DFT results

| Crystal | System | Functional | Remark | Result |
|---|---|---|---|---|
| amorphous InGaZnO_x (In/Ga/Zn molar ratio 1/2/1) | In atom (neighbours O at 2.06, 2.08, 2.10 and 2.10 Å; nearest metal Ga at 3.19 Å; 3.4 Å from the defect) at interstitial H (charge +1; as a hydroxyl; nearest metals Ga at 2.4 Å, Zn at 2.6 Å, Ga at 2.7 Å, Ga at 3.3 Å and In at 3.4 Å) | HSE06 ΔSCF on r2SCAN geometries | not checked against measurements; a learned potential made the glass; without the cell's charged background, about 0.2 eV higher per unit of positive charge | core-level In 3d binding-energy shift (relative to its element's mean in the defect-free film) 1.05 eV |
| ZnO | Re substituting for Zn (Re_Zn), charge +2, spin 3/2, about Cs symmetry, nucleus: Re with 5 O at 1.92 to 2.09 Å, part of the defect and with the most spin | HSE06 | transition-metal guests' couplings missed their lab check; the orbital term is left out, and may be large | axial ¹⁸⁷Re hyperfine coupling b (A∥ = a + 2b) -17.6 MHz |
| Ge-Ge bond oxidation by ClO⁻ in water (Ge cluster model GeH2(OH)-GeH3) | 3 extra explicit H2O, [etchant] = 1 M, multistep oxidation pathway | PBE0-D3(BJ)/SMD//B3LYP-D4 | this method missed its lab check | Gibbs energy of the reactant complex relative to the separated reactants (25 °C) 20.9 kJ/mol; Gibbs energy of the intermediate relative to the separated reactants (adduct, 25 °C) 37.1 kJ/mol; Gibbs energy of the second transition state relative to the separated reactants (Ge-O forms, Ge-Ge breaks and O-Cl breaks, 25 °C) 79.5 kJ/mol; Gibbs energy of the product complex relative to the separated reactants (25 °C) -320.7 kJ/mol |
| clean Ge(100)-p(2×2) with buckled dimers | C atom (in C2H6N; bonded to 3 H and N; one of 2 alike) of the adsorbed product of the step Zr(NMe2)4 → Zr(NMe2)3* + NMe2*, coverage = 0.78/nm2 | r2SCAN ΔSCF on r2SCAN+rVV10 geometries | its lab check passed, but had no case like this; the product may have lower forms | core-level C 1s binding energy (from the vacuum level of the adsorbate-free surface, calibrated to one measured line) 290.03 eV |
| amorphous In-Zn oxide (In:Zn = 2:1) | O atom (bonded to 4 In; 2.82 Å from the defect) at an O vacancy with one H 3.1 Å away (charge -1; as H on metal; the missing O was bonded to 3 In; the metals nearest to the vacant site are In at 1.5 Å, In at 2.1 Å, In at 2.4 Å, Zn at 2.4 Å and In at 3.6 Å) | r2SCAN | such values missed their lab check; a learned potential made the glass; it may ionize in a larger cell; metals trap two of the electrons, and in HSE06 such forms are almost never as stable as charge +1; includes a lasting rearrangement of the glass | quadrupole coupling C_Q of ¹⁷O 1.88 MHz; field-gradient asymmetry η 0.30 |
| polar orthorhombic Hf0.75Zr0.25O2 (space group 29) with cation-site Al at 6.25% and compensating O vacancies on 1.56% of the O sublattice | zero pressure, one Hf23Zr7Al2O63 SQS | r2SCAN+rVV10 | - | mean Bader charge of Al 2.59 e; mean Bader charge of Hf 2.73 e; mean Bader charge of Zr 2.68 e; mean Bader charge of O -1.38 e |
| β-Ga2O3 | pair made of Ca substituting for Ga and Al substituting for Ga (Ca_Ga–Al_Ga), charge 0, spin 1/2, on the Ga site with 6 O at a mean 2.00 Å and the Ga site with 6 O at a mean 2.00 Å, about C1 symmetry, nucleus: O with 3 Ga at 1.84 to 1.96 Å, 2.89 Å from the atom with the most spin | r2SCAN on HSE06 geometries | - | quadrupole coupling eQVzz/h of ¹⁷O 3.91 MHz; net spin on the atom (in its Voronoi cell) 0.064 electrons |
| baddeleyite-type HfO2 | pair made of S substituting for O and Al substituting for Hf (S_O–Al_Hf), lowest-energy structure taken separately for each charge | DD-r2SCAN | not checked against measurements | lowest principal value of the elastic dipole (positive if it expands the crystal) (charge +3, Fermi level at the valence band top) -7.0 eV; middle principal value of the elastic dipole (positive if it expands the crystal) (charge +3, Fermi level at the valence band top) 9.3 eV; highest principal value of the elastic dipole (positive if it expands the crystal) (charge +3, Fermi level at the valence band top) 12.3 eV |